Simulation summary

Task: estimate the SG4 result for ordered Sn₀.₂₅Ge₀.₇₅S₀.₅Se₀.₅ in No. 160 ((0001) in-plane biaxial strain of -1.5%).
Answer: V/N 21 Å3/atom

Q: What does PET-OMat-S+D3(BJ) (machine-learned potential) give for the potassium lithium hafnium telluride K₂Li₂HfTe₄ in No. 21?
A: The V/N is 32 Å3/atom.

Task: estimate the PET-OMat-S (machine-learned potential) result for Ti2WNi in P4/mmm.
Answer: V/N 15 Å3/atom

Task: estimate the RPA@r²SCAN result for intermetallic Ti₂Ir₂Rh₃Pt in No. 69.
Answer: enthalpy of mixing ΔH_mix from the P4/mmm end members TiIrPt₂ and TiIrRh₂ -31.75 meV/atom

Q: What does HSE12 give for OsAlCl6 in R-3m (remark: not the ground state)?
A: The largest local magnetic moment (spin contribution) is 0.871 μB.

Q: What does PET-MAD-S 1.6 (machine-learned potential) give for InCdF3 in Pm-3m?
A: The formation energy is -2.2 eV/atom.

Q: What does PET-OMAD-S (machine-learned potential) give for BaCaCs₂Se₄Zn in No. 8 ((010) in-plane biaxial strain of +2%)?
A: The V/N is 36 Å3/atom.

Task: estimate the r²SCAN+rVV10 result for Hf₂S₃TaTe₃ in No. 156.
Answer: lowest zone-center optical phonon frequency (negative if imaginary) 17.83 cm⁻¹

Q: What does hybrid DFT (HSE06) give for Cd₂MgO₃SZn in No. 6?
A: The V/N is 16 Å3/atom.

Task: estimate the DFT (LDA) result for zinc fluoride (ZnF₂) in No. 136 (with the lattice vectors of MgF₂).
Answer: calculated band gap 3.4 eV
Measurements on unstrained ZnF2 (P42/mnm) find a band gap of 7.0 eV.

Q: What does hybrid DFT (HSE06) give for intermetallic Zr₂MoRh in No. 225?
A: The mean density of states in a window of roughly ±0.2 eV centred on EF is 0.512 states/eV per atom and the average Fermi velocity is 5.766 10⁵ m/s.

Q: What does hybrid DFT (HSE06) give for Al₂B₂NP₃ in No. 5?
A: The density is 2.865 g/cc, the mean nearest-neighbor separation is 1.841 Å, the lattice parameter along the a axis is 10.11 Å, the lattice parameter b is 4.835 Å, the lattice parameter c is 4.851 Å and the cell angle beta (conventional cell) is 116.9 degrees.